## CoNi5 (P2/m)
SOGGA11 results
density of states within about 0.2 eV of the Fermi level: 1.647 states/eV per atom
spin polarisation near the Fermi level: -77.83 %
largest spin moment on one atom: 1.758 μB

## SrNbF₆ (Fm3̄m), uniaxial strain ε = -2.4% along [110]
r2SCAN results
density of states within about 0.2 eV of the Fermi level: 1.808 states/eV per atom
energy relative to the unstrained cell: 0.704 meV/atom
uniaxial stress, positive in tension: -0.383 GPa

## YbPt (Pm3̄m), +2.4% equibiaxial strain in (111), other strain components zero
AM05 results
remark: doubtful: the average over energy may be far from the value at the Fermi level itself, and can even change the other way
density of states within about 0.2 eV of the Fermi level: 10.54 states/eV per atom

## MgIn₂P₂ (P6₃/mmc)
AM05 results
density of states within about 0.2 eV of the Fermi level: 0.066 states/eV per atom

## Hf₂CoSi₂ (C2/m)
PBEsol results
density of states within about 0.2 eV of the Fermi level: 0.630 states/eV per atom

## Sr4GaSi3 (Pmm2), +1% uniaxial strain along [001], other dimensions held
PBEsol results
density of states within about 0.2 eV of the Fermi level: 0.398 states/eV per atom
energy relative to the unstrained cell: 0.524 meV/atom
uniaxial stress, positive in tension: 0.648 GPa

## Cr6Al2O (P-3m1)
PBEsol+SOC results
density of states within about 0.2 eV of the Fermi level: 0.915 states/eV per atom

## CrFe3 (Pm-3n)
PBEsol+SOC results
remark: doubtful
density of states within about 0.2 eV of the Fermi level: 0.766 states/eV per atom
largest spin moment on one atom: 2.345 μB
largest orbital moment on one atom, in size: 0.059 μB

## Sn3SSe5 (Cm), on the lattice of Pt3SSe5
vdW-DF-C09 results
density of states within about 0.2 eV of the Fermi level: 0.109 states/eV per atom

## TiV₂Mn (Fm3̄m), lattice fixed to that of TiV₂Mo
PBEsol results
density of states within about 0.2 eV of the Fermi level: 1.596 states/eV per atom
mean Fermi velocity: 3.205 10⁵ m/s
spin polarisation near the Fermi level: -3.90 %
shear modulus (Hill average): 29.91 GPa
Young's modulus (Hill average): 81.88 GPa
elastic constant C11: 183.5 GPa

## WIr₅ (Amm2), -1.2% (100) biaxial strain
PBEsol results
density of states within about 0.2 eV of the Fermi level: 0.784 states/eV per atom
energy relative to the unstrained cell: 10.03 meV/atom
mean in-plane stress, positive in tension: -9.433 GPa

## Rh₄NiPt₅ (P3m1), lattice fixed to that of Rh₄NiCu₅
r²SCAN+rVV10 results
density of states within about 0.2 eV of the Fermi level: 1.358 states/eV per atom
spin polarisation near the Fermi level: -2.87 %
largest spin moment on one atom: 0.954 μB

## TiPtSi₂ (Pmmm)
PBEsol results
density of states within about 0.2 eV of the Fermi level: 0.544 states/eV per atom
mean Fermi velocity: 4.472 10⁵ m/s

## ReTiSe4 (Cmmm)
rMS-RPBEl results
density of states within about 0.2 eV of the Fermi level: 0.807 states/eV per atom

## Mn₃Fe₃Co₂Ni₂ (P4mm), -2.25% (001) biaxial strain
PBEsol results
remark: doubtful
density of states within about 0.2 eV of the Fermi level: 1.380 states/eV per atom
spin polarisation near the Fermi level: 9.93 %
largest spin moment on one atom: 2.142 μB
energy relative to the unstrained cell: 9.387 meV/atom
mean in-plane stress, positive in tension: -7.230 GPa

## HoFe₃Zn₂ (P6/mmm)
r2SCAN results
density of states within about 0.2 eV of the Fermi level: 0.768 states/eV per atom
spin polarisation near the Fermi level: -51.60 %
shear modulus (Hill average): 51.23 GPa
Young's modulus (Hill average): 132.0 GPa
elastic constant C11: 170.7 GPa
elastic constant C12: 86.86 GPa